Crystal	Case	Method	Remark	Result
CH3 on the (0001) surface of ruthenium precovered with 11.8 fluorine atoms per nm²	lateral cell area: 1.02 nm²	RPBE//rev-vdW-DF2	the same calculation in rev-vdW-DF2 missed its lab check on clean surfaces	adsorption energy (negative if bound) -0.98 eV; change in adsorption energy from the clean surface (positive if weaker) 0.80 eV
HI on PF3-precovered Ir(111) (2.9 PF3/nm²)	lateral cell area: 1.03 nm²	RPBE//rev-vdW-DF2	the same calculation in rev-vdW-DF2 missed its lab check on clean surfaces	adsorption energy (negative if bound) -0.12 eV
SiH4 on N(CH3)2-precovered Mo(321) (3.6 N(CH3)2/nm²)	lateral cell area: 1.11 nm²	optB88-vdW//rev-vdW-DF2	the same calculation in rev-vdW-DF2 missed its lab check on clean surfaces; an adsorbed state may be short-lived; only a state on top of the layer, and a chemisorbed one may have been missed; it may split as it lands	adsorption energy (negative if bound) -0.26 eV